r2SCAN+rVV10 gives the (100) surface of Sc5SbTe4 [I4/m] (9.2 Å film) a near-Fermi-level density of states (DOS, window half-width ≈ 0.2 eV) of 0.685 states/eV per atom.